DFT results

1. the aqueous cleavage of the Ge-O bond of Ge(OH)2F-OSiH3 (a cluster model of SiGe's oxide) by OH⁻, 3 further explicit waters, etchant at 1 mol/L, associative path: r²SCAN-D4/SMD//B3LYP-D4 (remark: this method missed its lab check; no saddle was found, so a constrained structure stands in for it; in ωB97M-V/SMD it lies below a neighboring minimum, so is no barrier from that side) Gibbs free energy of the first transition state (Ge-O bond formation) relative to the separated reactants at 25 °C -16.3 kJ/mol
2. saddle point for the gas-phase NbBr₅ + BCl₃ → NbBr₄Cl + BBrCl₂ ligand-exchange reaction, reaction step 1 of 2 on the singlet potential energy surface: ωB97X-D3(BJ) modulus of the imaginary frequency ω‡ 106 1/cm, Hirshfeld charge of the first reactant fragment 0.05 e
3. amorphous Ga-Zn oxide (Ga:Zn = 2:1), Zn atom (bonded to 4 O; 3.66 Å from the defect) at an O vacancy holding one H (charge +1; as H on metal; the missing O was bonded to 2 Ga and 1 Zn; nearest metals Ga at 1.6 Å, Zn at 1.9 Å, Ga at 2.1 Å, Zn at 3.4 Å and Zn at 3.7 Å): DFT (r2SCAN) (remark: such values missed their lab check; a learned potential made the glass) ⁶⁷Zn C_Q 30.1 MHz, EFG asymmetry parameter η 0.34
4. interstitial H near the Al₂O₃–InP(001) interface (In-terminated InP), 0.7 Å into the amorphous Al2O3 from interface 2, the lower cation-terminated (001) face of InP against Al2O3, bonded to 1 O at charge +1, bonded to 1 In at charge -1: TASK (remark: one site in one model; includes a wider rearrangement of the stack; its depth differs with its charge; the same calculation in HSE06 missed its lab check) E(+1/-1) − EV, with EV of InP 1.28 eV
5. BP (space group F4̄3m), under uniaxial tension along [100], all other stress components relaxed: DFT (r2SCAN) true tensile stress at 15% strain 46.0 GPa, true tensile stress at 17.5% strain 52.0 GPa, true tensile stress at 20% strain 57.4 GPa, true tensile stress at 22.5% strain 62.0 GPa, true tensile stress at 25% strain 65.9 GPa, true tensile stress at 27.5% strain 68.9 GPa
6. TiC (space group Fm-3m), Pd migration by the vacancy mechanism, on C's site, paired with a vacancy of C, rich limits set by the pure elements or spontaneous vacancies, ignoring other compounds: DFT (r2SCAN) (remark: this method missed its lab check; diffusion in real samples may be far faster) activation energy of diffusion with equilibrium vacancies, Ti-rich 2.66 eV, activation energy of diffusion with equilibrium vacancies, C-rich 3.46 eV
7. amorphous SiO2 with one OH group to six Si (modelled as Si36O75H6), reaction Si-O + H2S → Si-SH + H-O of one molecule with one Si-O bond, mean over 3 typical bonds: r²SCAN on r²SCAN+rVV10 geometries (remark: the same calculation in r2SCAN+rVV10 missed its lab check on reaction energies; the glass is a bond-switching model; at some sites the attacked bond doesn't fully break) ΔrE relative to the infinitely separated molecule and glass, negative if exoergic 1.85 eV
8. α-quartz SiO₂ (space group P3₂21), carbon–hydrogen defect pair (C_Si–Hᵢ), M_tot = 1 μ_B at q = 0, M_tot = 0 μ_B at q = -1, metastable state at q = -1: DFT (r2SCAN) (remark: it has rearranged away from the named sites; one charge is never the lowest (negative U); such barriers missed their lab check, and real ones can be far lower) classical electron capture barrier at charge 0 from the configuration coordinate diagram 0.07 eV, Marcus-theory energy barrier to electron capture, initial charge 0 0.05 eV, classical hole-capture energy barrier from the crossing of the configuration-coordinate curves, initial charge -1 2.19 eV, Marcus barrier for hole capture in charge state -1 1.35 eV
9. the gas-phase dissociative ionization e⁻ + MoF5(hmds) → MoF5⁺ + hmds + 2 e⁻, hmds: bis(trimethylsilyl)amido: ωB97M-V//ωB97X-D3(BJ) (remark: not checked against measurements) 0 K thermochemical limit for the reaction 12.55 eV
10. Si diffusion along the Σ17 (530)[001] symmetric tilt grain boundary in bcc Mo: DFT (r2SCAN) (remark: this method missed its lab check) Arrhenius activation energy for diffusion along [001], including any point-defect formation term 2.06 eV, Arrhenius activation energy for diffusion along [35̄0], including any point-defect formation term 2.72 eV, minimum activation energy over directions, referenced to bulk diffusion -2.18 eV, activation energy in the easiest direction minus the bulk value, plus the segregation energy -2.81 eV
11. zinc-blende ZnS (space group F4̄3m), sodium–sodium defect pair (Na_Zn–Na_Zn), charge 0, atom: S with 1 S at 2.10 Å, 2 Zn at 2.40 Å and 1 Na at 2.61 Å, 2.1 Å from the defect: DFT (r2SCAN) ground-state q_Bader(S) -0.55 e, defect-induced change in the Bader charge on sulfur 0.39 e
12. clean Co(0001), Al atom (bonded to 4 Co of the surface) of the adsorbed product of the step AlMe* → Al* + Me* (earlier: AlMe3 monomer dissociates at its bond to Me, then the fragment gives Me to the face), 1.19 nm⁻² coverage: r²SCAN on r²SCAN+rVV10 geometries (remark: the product may have lower forms) ground-state partial charge on Al from Bader analysis 0.86 e, final-state Bader charge of Al, including the core-hole charge 0.09 e, ground-state spin moment localized on Al 0.01 μ_B, m_spin at the Al site (core hole present) -0.14 μ_B, number of electrons gained by the adsorbate on core-hole formation from Bader analysis, which overestimates the charge transfer 1.73